First-principles data

At the PBEsol level, CrPt₄Cu₃ [C2/m] shows a lattice constant a of 5.448 Å, a lattice constant b of 5.448 Å and a lattice constant c of 7.706 Å.
At the HSE06 level, NaAsS₂ [C2/c] shows a lattice constant a of 7.902 Å, a lattice constant b of 8.424 Å, a lattice constant c of 6.482 Å, a density of 2.945 g/cm³, a mean distance to the nearest neighbour of 2.405 Å and a β of the conventional cell of 122.1 °. In the lab, NaAsS2 (monoclinic, P21/c) shows a density of 2.86 g/cm³ (directly measured density).
According to r2SCAN, aluminum-site germanium (next to 2 Al, 6 Co and 4 Ni) in CoNiAl [I4₁md] (with 12.5% germanium) has a lattice constant a of 3.521 Å, a lattice constant c of 22.37 Å, a mean distance from the doped site to its 12 nearest neighbours of 2.556 Å and a change in volume per atom of 0.159 %.
At the r2SCAN level, Sr₂ScNbO₆ [C2/m] shows a lattice constant a of 9.851 Å, a lattice constant b of 5.699 Å and a lattice constant c of 5.731 Å.